Calculated properties

Ca₃SiN₃ in R-3, #148
functional: DFT-r2SCAN
density ρ: 2.926 g/cc
mean NN distance: 2.048 Å
cell length a: 9.064 Å
c-axis lattice parameter: 9.109 Å
mean Si–neighbor distance (3 nearest neighbors): 1.775 Å

Sn₄Zn₄Ca₃Ba in C2/m, #12
functional: DFT-PBEsol
density ρ: 5.467 g/cc
mean NN distance: 2.865 Å
cell length a: 18.12 Å
b: 4.640 Å
c-axis lattice parameter: 7.942 Å
conventional unit-cell parameter β: 115.3 deg

Sc4TeSe5 in C2
functional: DFT-HSE06
density ρ: 4.620 g/cc
mean NN distance: 2.690 Å
cell length a: 11.85 Å
b: 6.837 Å
c-axis lattice parameter: 7.463 Å
conventional unit-cell parameter β: 123.4 deg

Zn₄InMgCa in I-4m2, #119
functional: DFT-r2SCAN
density ρ: 5.472 g/cc
mean NN distance: 2.707 Å
mean Mg–neighbor distance (10 nearest neighbors): 2.867 Å
mean In–neighbor distance (10 nearest neighbors): 2.867 Å

PtTeSe₃S in P1, #1
functional: r2SCAN+rVV10
density ρ: 6.824 g/cc
mean NN distance: 2.517 Å
cell length a: 6.269 Å
b: 7.518 Å
c-axis lattice parameter: 7.525 Å
mean Se–neighbor distance (3 nearest neighbors): 2.663 Å

PbS2 in Pa-3
functional: DFT-r2SCAN
density ρ: 5.428 g/cc
mean NN distance: 2.377 Å
cell length a: 6.924 Å
mean S–neighbor distance (3 nearest neighbors): 2.682 Å

InAl₄GaP₃Sb₃ in Pm, #6
functional: DFT-r2SCAN
density ρ: 4.089 g/cc
mean NN distance: 2.474 Å
cell length a: 5.847 Å
b: 4.160 Å
c-axis lattice parameter: 12.53 Å
conventional unit-cell parameter β: 90.18 deg

Zn₄SiGe₃O₁₂ in Cm, #8
functional: DFT-r2SCAN
density ρ: 4.464 g/cc
mean NN distance: 1.760 Å
cell length a: 13.54 Å
b: 5.658 Å
c-axis lattice parameter: 9.476 Å
conventional unit-cell parameter β: 134.2 deg

Tl₃Cs₂Br₅ in C2/m, #12
functional: DFT-HSE06
density ρ: 4.878 g/cc
mean NN distance: 3.357 Å
cell length a: 17.52 Å
b: 4.881 Å
c-axis lattice parameter: 12.56 Å
conventional unit-cell parameter β: 125.8 deg

BiPd₄Sr₂Sb in C2/c, #15
functional: DFT-r2SCAN
density ρ: 7.996 g/cc
mean NN distance: 2.804 Å
cell length a: 9.478 Å
b: 11.39 Å
c-axis lattice parameter: 8.589 Å
conventional unit-cell parameter β: 123.5 deg

Al₃GaIn₃N₇ in Cm, #8
functional: DFT-r2SCAN
density ρ: 5.588 g/cc
mean NN distance: 1.946 Å
cell length a: 23.69 Å
b: 3.273 Å
c-axis lattice parameter: 4.637 Å
conventional unit-cell parameter β: 101.3 deg

CuCo₃YMg in R3m, #160
functional: DFT-r2SCAN
density ρ: 6.683 g/cc
mean NN distance: 2.595 Å
cell length a: 4.886 Å
c-axis lattice parameter: 12.75 Å
mean Cu–neighbor distance (6 nearest neighbors): 2.550 Å
mean Co–neighbor distance (6 nearest neighbors): 2.479 Å